Li2CuCl4 in C2/m was studied in HSE06, where its calculated smallest direct band-gap energy Eg,dir equals 3.07 eV. Within HSE06, Ag6Zn3F14 in P3 is found to have a calculated smallest direct band-gap energy Eg,dir of 0.79 eV.